normal near-interfacial Si-Si bond (F added) in SiO2-on-Si(001) model 3, d_int = 1.6 Å (in Si, from interface #1) / HISS (remark: one site in one model; shallow levels aren't counted; the passivant doesn't stay bonded at the defect; the defect moves or rebonds away from this site) / stable charge state at the Si VBM: 1 e / defect charge state with the Fermi level at the Si conduction band edge: -1 e